* PaNI [R-3m]: r2SCAN+rVV10 shifted to the HSE06 gap refractive index extrapolated to infinite wavelength 3.66, electronic part of the relative permittivity (ε_el) 13.4, refractive index n (λ = 589 nm) 2.38, zero-frequency electronic birefringence Δn(0) 0.660, birefringence Δn at 589 nm 0.164, threshold energy for direct absorption of 1 per micrometer 0.75 eV
* V2TaCeO6 [R3]: HSE06 largest sphere-integrated V moment magnitude 2.16 μ_B, largest sphere-integrated Ce moment magnitude 0.93 μ_B
* Ba2PdAs2O8 [C2/m]: r2SCAN E_f -2.01 eV/atom
* MnNbB [Pmma]: r2SCAN plasma frequency ω_p 2.94 eV, rms Fermi velocity ⟨v_F²⟩^(1/2) 2.67 ×10⁵ m/s, bulk resistivity × electron mean free path 16.9 ×10⁻¹⁶ Ω m², lowest free-carrier plasma energy 2.00 eV, largest principal value of ω_p 3.72 eV, ρλ along the most favorable axis 12.1 ×10⁻¹⁶ Ω m²
* Ag5Sr6 [Immm]: r2SCAN plasma frequency ω_p 3.43 eV, rms Fermi velocity ⟨v_F²⟩^(1/2) 4.22 ×10⁵ m/s, bulk resistivity × electron mean free path 19.1 ×10⁻¹⁶ Ω m², lowest free-carrier plasma energy 2.93 eV, largest principal value of ω_p 3.93 eV, ρλ along the most favorable axis 16.0 ×10⁻¹⁶ Ω m²
* KScF4 (potassium tetrafluoroscandate) [C2/m]: r2SCAN bulk modulus divided by modulus of rigidity 1.81, longitudinal elastic wave velocity (v_l) 5.01 km/s, sound velocity v_T (shear mode) 2.83 km/s, average sound speed v_avg 3.15 km/s, T_Debye 366 K, minimum lattice thermal conductivity 0.91 W m⁻¹ K⁻¹
* Mn3SbO8 [P6_3mc]: r2SCAN+U magnitude of the Sb quadrupole coupling constant 65.1 MHz, max. NQR freq. (Sb) 19.5 MHz
* Y2W2C3 [C2/m]: r2SCAN imaginary part of the interband dielectric function at 3 eV 11, imaginary part of the interband dielectric function at 5 eV 8.5
* Ta2VSb [Ama2]: r2SCAN (remark: metallic, and in good metals electrons carry most of the heat) bulk modulus divided by modulus of rigidity 2.16, longitudinal elastic wave velocity (v_l) 4.92 km/s, sound velocity v_T (shear mode) 2.63 km/s, average sound speed v_avg 2.94 km/s, T_Debye 339 K, minimum lattice thermal conductivity 0.85 W m⁻¹ K⁻¹
* AgIrB [Fdd2]: r2SCAN R at λ = 450 nm 47 %, R at λ = 550 nm 48 %, R at λ = 633 nm 49 %, R at λ = 650 nm 49 %
* Nb3SeIBr3Cl3 [P3m1]: HSE06 calculated energy band gap 1.63 eV
* In2Ba3O5Se [P4/mmm]: r2SCAN conduction-band density-of-states effective mass 0.23 m_e, effective DOS N_c (T = 300 K) 2.7e+18 per cm³, energy separation to the next conduction band 1.64 eV, m_h 1.2 m_e, hole density-of-states effective mass 4.3 m_e, effective density of states in the valence band at room temperature 2.2e+20 per cm³
* RhAg2F6 [P2_1/c]: r2SCAN volume 15.7 Å^3/atom
* GaZnCuIr [F-43m]: r2SCAN wavelength of the reflectance dip 390 nm, reflectance R(λ_dip) 34 %
* HfMgCl6 [P-31c]: r2SCAN+rVV10 SOC-corrected cohesive energy 4.18 eV/atom
* Cu3AuAl2 [I41/amd]: r2SCAN volume 13.4 Å^3/atom